Simulation summary

crystal & case & method & remark & C$_Q$(⁷⁵As) [MHz] & ∫(ρ↑ − ρ↓) dV over the atom's Voronoi cell [electrons] \\
\hline
zinc-blende GaAs & Ga–N defect pair (Ga$_{As}$–N$_{As}$), charge 0, spin 1, about Cs symmetry, nucleus: As with 4 Ga at 2.45 to 2.52 Å, 3.91 Å from the atom with the most spin, mean of 2 alike & PBEsol on HSE06 geometries & the ground state is unsure & 28.1 & 0.056 \\
rutile GeO$_2$ & As–F defect pair (As$_{Ge}$–F$_{O}$), charge +1, spin 1/2, about Cs symmetry, nucleus: As with 5 O at 1.78 to 1.94 Å, part of the defect and with the most spin & PBEsol on HSE06 geometries & this charge is never the stable one & -45.5 & 0.295 \\